At the r2SCAN+U level, CaMg30TiO32 [P4/mmm] shows a formation energy per atom of -3.01 eV per atom.

At the r2SCAN level, ScZr4In [Cmmm] shows an atomic volume of 23.0 Å^3/atom.